Computed values

| Compound | Symmetry | System | Functional | Remark | Result |
|---|---|---|---|---|---|
| gas-phase dissociative electron attachment e⁻ + MgCl(NEtMe) → MgCl + NEtMe⁻ | - | - | ωB97M-V//ωB97X-D3(BJ) | not checked against measurements | thermochemical threshold energy at 0 K 2.39 eV |
| dititanium nitride | P42/mnm | vacancy-mediated migration of niobium, on Ti's site, paired with a vacancy of Ti | RPBE on r2SCAN geometries | the same calculation in r2SCAN missed its lab check | activation energy of diffusion at a fixed vacancy concentration 2.57 eV |